Simulation summary

## AgCl8H2Pt in C2/m, #12
r2SCAN+rVV10 shifted to the HSE06 gap results
optical absorption edge at 10 μm⁻¹ (direct transitions only): 1.59 eV
ideal PCE at 0.5 μm absorber thickness (direct transitions only): 28.3 %

## potassium thioantimonite in P213, #198
r2SCAN+rVV10 shifted to the HSE06 gap results
optical absorption edge at 10 μm⁻¹ (direct transitions only): 3.66 eV
optical absorption coefficient for vertical transitions at a wavelength of 589 nm: 0.00 per μm
ideal PCE at 0.5 μm absorber thickness (direct transitions only): 0.7 %

## NaMgF3 in Pm-3m
r2SCAN shifted to the HSE06 gap results
optical absorption edge at 10 μm⁻¹ (direct transitions only): 9.20 eV
optical absorption coefficient for vertical transitions at a wavelength of 589 nm: 0.00 per μm
ideal PCE at 0.5 μm absorber thickness (direct transitions only): 0.0 %

## spinel cobalt chromite
r2SCAN+U shifted to the HSE06 gap results
optical absorption edge at 10 μm⁻¹ (direct transitions only): 4.04 eV
optical absorption coefficient for vertical transitions at a wavelength of 589 nm: 0.00 per μm
ideal PCE at 0.5 μm absorber thickness (direct transitions only): 0.1 %

## Cl12CsNa3Sr4 in Im-3, #204
r2SCAN+rVV10 shifted to the HSE06 gap results
optical absorption edge at 10 μm⁻¹ (direct transitions only): 7.33 eV
optical absorption coefficient for vertical transitions at a wavelength of 589 nm: 0.00 per μm
ideal PCE at 0.5 μm absorber thickness (direct transitions only): 0.0 %

## Cl8K6Ni in Fm-3m, #225
r2SCAN+U+rVV10 shifted to the HSE06 gap results
optical absorption edge at 10 μm⁻¹ (direct transitions only): 5.28 eV
optical absorption coefficient for vertical transitions at a wavelength of 589 nm: 0.00 per μm
ideal PCE at 0.5 μm absorber thickness (direct transitions only): 0.0 %

## C6CoCs2LiN6 in Fm-3m, #225
r2SCAN shifted to the HSE06 gap results
optical absorption edge at 10 μm⁻¹ (direct transitions only): 7.57 eV
optical absorption coefficient for vertical transitions at a wavelength of 589 nm: 0.00 per μm
ideal PCE at 0.5 μm absorber thickness (direct transitions only): 0.0 %

## IrNiO6Sr3 in R-3c, #167
r2SCAN+U shifted to the HSE06 gap results
optical absorption edge at 10 μm⁻¹ (direct transitions only): 1.64 eV
ideal PCE at 0.5 μm absorber thickness (direct transitions only): 21.2 %

## Suzuki-phase Br8MgNa6
r2SCAN+rVV10 shifted to the HSE06 gap results
optical absorption edge at 10 μm⁻¹ (direct transitions only): 6.30 eV
optical absorption coefficient for vertical transitions at a wavelength of 589 nm: 0.00 per μm
ideal PCE at 0.5 μm absorber thickness (direct transitions only): 0.0 %

## B6O12SZn4 in I-43m, #217
r2SCAN shifted to the HSE06 gap results
optical absorption edge at 10 μm⁻¹ (direct transitions only): 7.05 eV
optical absorption coefficient for vertical transitions at a wavelength of 589 nm: 0.00 per μm
ideal PCE at 0.5 μm absorber thickness (direct transitions only): 0.0 %

## In3O8P2 in I-43d, #220
r2SCAN shifted to the HSE06 gap results
optical absorption edge at 10 μm⁻¹ (direct transitions only): 4.56 eV
optical absorption coefficient for vertical transitions at a wavelength of 589 nm: 0.00 per μm
ideal PCE at 0.5 μm absorber thickness (direct transitions only): 0.0 %

## CaH6IrK in F-43m, #216
r2SCAN shifted to the HSE06 gap results
optical absorption edge at 10 μm⁻¹ (direct transitions only): 5.52 eV
optical absorption coefficient for vertical transitions at a wavelength of 589 nm: 0.00 per μm
ideal PCE at 0.5 μm absorber thickness (direct transitions only): 0.0 %

## Cl6ReTl2 in Fm-3m, #225
r2SCAN+rVV10 shifted to the HSE06 gap results
optical absorption edge at 10 μm⁻¹ (direct transitions only): 3.16 eV
optical absorption coefficient for vertical transitions at a wavelength of 589 nm: 0.00 per μm
ideal PCE at 0.5 μm absorber thickness (direct transitions only): 1.9 %

## CaH4MgNi in P213, #198
r2SCAN shifted to the HSE06 gap results
optical absorption edge at 10 μm⁻¹ (direct transitions only): 3.15 eV
optical absorption coefficient for vertical transitions at a wavelength of 589 nm: 0.00 per μm
ideal PCE at 0.5 μm absorber thickness (direct transitions only): 4.3 %

## pyrochlore terbium stannate
r2SCAN shifted to the HSE06 gap results
optical absorption edge at 10 μm⁻¹ (direct transitions only): 5.76 eV
optical absorption coefficient for vertical transitions at a wavelength of 589 nm: 0.00 per μm
ideal PCE at 0.5 μm absorber thickness (direct transitions only): 0.0 %

## elpasolite Cs2F6InNa
r2SCAN shifted to the HSE06 gap results
optical absorption edge at 10 μm⁻¹ (direct transitions only): 8.35 eV
optical absorption coefficient for vertical transitions at a wavelength of 589 nm: 0.00 per μm
ideal PCE at 0.5 μm absorber thickness (direct transitions only): 0.0 %

## beta-aluminum hydride
r2SCAN shifted to the HSE06 gap results
optical absorption edge at 10 μm⁻¹ (direct transitions only): 5.49 eV
optical absorption coefficient for vertical transitions at a wavelength of 589 nm: 0.00 per μm
ideal PCE at 0.5 μm absorber thickness (direct transitions only): 0.0 %

## Cl8Li2ReTl in P-1, #2
r2SCAN+rVV10 shifted to the HSE06 gap results
optical absorption edge at 10 μm⁻¹ (direct transitions only): 1.85 eV
ideal PCE at 0.5 μm absorber thickness (direct transitions only): 14.1 %

## elpasolite F6InK2Na
r2SCAN shifted to the HSE06 gap results
optical absorption edge at 10 μm⁻¹ (direct transitions only): 8.38 eV
optical absorption coefficient for vertical transitions at a wavelength of 589 nm: 0.00 per μm
ideal PCE at 0.5 μm absorber thickness (direct transitions only): 0.0 %

## H6IrKRb2 in Fm-3m, #225
r2SCAN shifted to the HSE06 gap + SOC results
optical absorption edge at 10 μm⁻¹ (direct transitions only): 5.62 eV
optical absorption coefficient for vertical transitions at a wavelength of 589 nm: 0.00 per μm
ideal PCE at 0.5 μm absorber thickness (direct transitions only): 0.0 %

## zinc-blende MnSe in F-43m
r2SCAN shifted to the HSE06 gap results
optical absorption edge at 10 μm⁻¹ (direct transitions only): 3.80 eV
optical absorption coefficient for vertical transitions at a wavelength of 589 nm: 0.00 per μm
ideal PCE at 0.5 μm absorber thickness (direct transitions only): 1.1 %

## HRb3Te in Pm-3m, #221
r2SCAN+rVV10 shifted to the HSE06 gap results
optical absorption edge at 10 μm⁻¹ (direct transitions only): 3.81 eV
optical absorption coefficient for vertical transitions at a wavelength of 589 nm: 0.00 per μm
ideal PCE at 0.5 μm absorber thickness (direct transitions only): 1.0 %

## C26H12N4S2 in P-1, #2
r2SCAN+rVV10 shifted to the HSE06 gap results
optical absorption edge at 10 μm⁻¹ (direct transitions only): 1.61 eV
ideal PCE at 0.5 μm absorber thickness (direct transitions only): 26.6 %

## F6FeLiRb2 in Fm-3m, #225
r2SCAN+U shifted to the HSE06 gap results
optical absorption edge at 10 μm⁻¹ (direct transitions only): 6.19 eV
optical absorption coefficient for vertical transitions at a wavelength of 589 nm: 0.00 per μm
ideal PCE at 0.5 μm absorber thickness (direct transitions only): 0.0 %

## HfO8Sr6 in Fm-3m, #225
r2SCAN shifted to the HSE06 gap results
optical absorption edge at 10 μm⁻¹ (direct transitions only): 5.62 eV
optical absorption coefficient for vertical transitions at a wavelength of 589 nm: 0.00 per μm
ideal PCE at 0.5 μm absorber thickness (direct transitions only): 0.0 %

## K2TlRhF6 in Fm-3m
r2SCAN shifted to the HSE06 gap results
optical absorption edge at 10 μm⁻¹ (direct transitions only): 4.97 eV
optical absorption coefficient for vertical transitions at a wavelength of 589 nm: 0.00 per μm
ideal PCE at 0.5 μm absorber thickness (direct transitions only): 0.0 %

## Eu3F10Rb in Fm-3m, #225
r2SCAN shifted to the HSE06 gap results
optical absorption edge at 10 μm⁻¹ (direct transitions only): 5.14 eV
optical absorption coefficient for vertical transitions at a wavelength of 589 nm: 0.00 per μm
ideal PCE at 0.5 μm absorber thickness (direct transitions only): 0.0 %

## CsF3Pd in Pm-3m, #221
r2SCAN shifted to the HSE06 gap results
optical absorption edge at 10 μm⁻¹ (direct transitions only): 4.06 eV
optical absorption coefficient for vertical transitions at a wavelength of 589 nm: 0.00 per μm
ideal PCE at 0.5 μm absorber thickness (direct transitions only): 0.0 %

## CrCs2F6Tl in Fm-3m, #225
r2SCAN+U shifted to the HSE06 gap results
optical absorption edge at 10 μm⁻¹ (direct transitions only): 6.59 eV
optical absorption coefficient for vertical transitions at a wavelength of 589 nm: 0.00 per μm
ideal PCE at 0.5 μm absorber thickness (direct transitions only): 0.0 %

## Li4ZnReO6 in C2
r2SCAN shifted to the HSE06 gap results
optical absorption edge at 10 μm⁻¹ (direct transitions only): 1.68 eV
optical absorption coefficient for vertical transitions at a wavelength of 589 nm: 32 per μm
ideal PCE at 0.5 μm absorber thickness (direct transitions only): 23.1 %

## ordered Mg0.75Zn0.25O in Pm-3m, #221
r2SCAN shifted to the HSE06 gap results
optical absorption edge at 10 μm⁻¹ (direct transitions only): 5.96 eV
optical absorption coefficient for vertical transitions at a wavelength of 589 nm: 0.00 per μm
ideal PCE at 0.5 μm absorber thickness (direct transitions only): 0.0 %

## Br6Cl2MnNa6 in Fm-3m, #225
r2SCAN+U+rVV10 shifted to the HSE06 gap results
optical absorption edge at 10 μm⁻¹ (direct transitions only): 5.89 eV
optical absorption coefficient for vertical transitions at a wavelength of 589 nm: 0.00 per μm
ideal PCE at 0.5 μm absorber thickness (direct transitions only): 0.0 %